Computed values

Compound, Space group, System, Functional, Donor level (+1/0) above E_v [eV], Donor level (+1/0) below E_c [eV], Acceptor level (0/-1) above E_v [eV], Acceptor level (0/-1) below E_c [eV]
LiAuF₄ (lithium tetrafluoroaurate), "C2/c, No. 15", native fluorine interstitial, HSE, 0.82, 3.52, 2.19, 2.15